DFT results

monoclinic Bi2O13P4 (space group No. 15) by r2SCAN (remark: without LO-TO splitting) → top zone-centre optical mode 1263 1/cm
plumboselite (O5Pb3Se) by r2SCAN → NLO coefficient d_powder 5.54 pm/V, largest nonlinear optical coefficient d with fundamental and second harmonic polarised in the same direction 9.11 pm/V, Miller's delta 0.084 pm/V
orthorhombic silver chromium hafnium sulfide AgCrHfS4 (space group No. 74) by r2SCAN → highest phonon frequency ω_max 381 1/cm, first moment of the normalized phonon density of states 208 1/cm, Debye temperature ΘD based on the mean phonon frequency ⟨ω⟩ 399 K, largest phonon band gap 0 1/cm, ZPVE 38.7 meV per atom, gravimetric heat capacity at constant volume (298 K) 0.339 kJ/(kg K)
BeCdGe2P4 (space group I-4) by HSE06 with spin–orbit coupling → undoped electrical conductivity over relaxation time at 900 K 0.00022 ×10¹⁸ per Ω m s
monoclinic diindium pentatelluride (space group No. 12), valence-band holes by r2SCAN with spin–orbit coupling (remark: The undoped crystal's own electrons and holes change the coefficient by 10 μV/K or more up to 10¹⁹ per cm³ at 900 K, and the second set's often at heavier doping and lower temperature too. Those values hang on the gap, and on giving electrons and holes the same relaxation time. r2SCAN usually makes a gap too narrow. HSE06 gives these bands a gap of 1.07 eV) → Seebeck coefficient S at T = 600 K and doping concentration 1e+18 cm⁻³ 643 μV/K, Seebeck coefficient S at T = 600 K and doping concentration 1e+19 cm⁻³ 447 μV/K, Seebeck coefficient S at T = 600 K and doping concentration 1e+20 cm⁻³ 256 μV/K, Seebeck coefficient S at T = 600 K and doping concentration 1e+21 cm⁻³ 98 μV/K
wurtzite-kesterite Ag2S4SiZn, conduction-band electrons by HSE06 with spin–orbit coupling → Seebeck coefficient S at room temperature and doping concentration 1e+18 cm⁻³ -306 μV/K, Seebeck coefficient S at room temperature and doping concentration 1e+19 cm⁻³ -130 μV/K, Seebeck coefficient S at room temperature and doping concentration 1e+20 cm⁻³ -35 μV/K
rhombohedral strontium nickel oxide Sr6Ni5O15 (space group No. 155) by r2SCAN+U → saturation magnetization 0.072 T
trigonal lithium magnesium aluminum fluoride LiMgAlF6 (space group No. 150) by r2SCAN → dNN(Al–F) 1.81 Å, dNN(Li–F) 1.93 Å, dNN(Mg–F) 1.97 Å
double perovskite O6SbSr2Y, at 300 K by r2SCAN → a-axis phonon thermal conductivity κph 3.2 W/mK, lattice thermal conductivity along [010] 3.3 W/mK, κL,c 3.4 W/mK
Ba2Bi3 (space group Immm) by r2SCAN+rVV10 → √⟨u²⟩ per Cartesian component for Ba at 0 K 0.043 Å, √⟨u²⟩ per Cartesian component for Bi at 0 K 0.041 Å
tetragonal thorium nickel silicide ThNiSi (space group No. 109) by r2SCAN → transition temperature Tc calculated with μ* set to 0.10 3.3 K, transition temperature Tc calculated with μ* set to 0.16 1.5 K
tetragonal silver lanthanum molybdate (space group No. 82), at 600 K by r2SCAN → Λ_median of heat-carrying phonons 3.3 nm, median group velocity of heat-carrying phonons 2.0 km s⁻¹, median lifetime of heat-carrying phonons 1.6 ps
BaAg2SiSe4 (space group I222) by r2SCAN+rVV10 (remark: without LO-TO splitting) → top zone-centre optical mode 415 1/cm
orthorhombic calcium tellurate (space group No. 60), conduction-band electrons by r2SCAN with spin–orbit coupling → Seebeck coefficient S at T = 900 K and doping concentration 1e+18 cm⁻³ -568 μV/K, Seebeck coefficient S at T = 900 K and doping concentration 1e+19 cm⁻³ -372 μV/K, Seebeck coefficient S at T = 900 K and doping concentration 1e+20 cm⁻³ -185 μV/K, Seebeck coefficient S at T = 900 K and doping concentration 1e+21 cm⁻³ -55 μV/K
rhombohedral lanthanum bismuth sulfide La3BiS6 (space group No. 148) by r2SCAN+rVV10 and r2SCAN → wavenumber ν̃ of the most intense IR line 214 1/cm, intensity of the strongest IR band 1983 km/mol, sum of IR intensities 6180 km/mol, highest longitudinal-optic (LO) polar mode frequency 316 1/cm
TaTeO5 (space group P1) by r2SCAN → refractive index for light polarized at θ = 71° from z and φ = −29° from x 2.138, refractive index for light polarized at θ = 29° from z and φ = 100° from x 2.276, refractive index for light polarized at θ = 69° from z and φ = −127° from x 2.384